PBE run on rhombohedral ScInN₂ (#166), under 8 GPa pressure finished: lowest optical-branch frequency at the BZ center (negative for an imaginary mode) = 141.2 cm⁻¹, mean high-frequency relative permittivity = 8.947, directionally averaged long-wavelength refractive index = 2.991, linear birefringence (e-ray index minus o-ray index) = -0.082
r²SCAN+rVV10 run on SbVTe4 (P-6m2) finished: total magnetic moment per atom = 0.18 μ_B/atom